Simulation summary

Within PBEsol+SOC, cubic chromium diarsenide in Pa-3 (remark: doubtful: it includes the strain energy of another functional's geometry) is found to have an energy per atom referenced to the C2/m structure of 315.2 meV/atom.
hexagonal AsSb in P63/mmc was studied in HSE06+D3(BJ) (remark: doubtful: it includes the strain energy of another functional's geometry), where its energy per atom referenced to the C2/m structure equals 139.4 meV/atom.
monoclinic sodium antimony disulfide in C2/c (relaxed from C2/c) was studied in PBEsol+D3(BJ) (remark: doubtful: it includes the strain energy of another functional's geometry), where its energy per atom referenced to the C2/m structure equals 9.84 meV/atom.
Within rigid-ion Morse (force field), rhombohedral scandium oxide in R3m is found to have an energy per atom referenced to the C2/m structure of 64.39 meV/atom.
cubic copper(II) sulfide in F-43m was studied in rSCAN (remark: doubtful: it includes the strain energy of another functional's geometry), where its energy per atom referenced to the C2/m structure equals -81.63 meV/atom.
orthorhombic indium antimonide in Cmcm was studied in HSE (remark: doubtful: it includes the strain energy of another functional's geometry), where its energy per atom referenced to the C2/m structure equals -141.9 meV/atom.
Within LDA, rhombohedral CoFe in R-3m (remark: doubtful: it includes the strain energy of another functional's geometry) is found to have an energy per atom referenced to the C2/m structure of 127.7 meV/atom.
hexagonal AsS2 in P63/mmc was studied in RPA@r2SCAN (remark: doubtful: it includes the strain energy of another functional's geometry), where its energy per atom referenced to the C2/m structure equals 414.0 meV/atom.